crystal	space group	theory	surface energy per unit area [J/m²]
rhombohedral Ta₄Au₄C₃ (0001) surface	R-3m	DFT-r2SCAN	1.0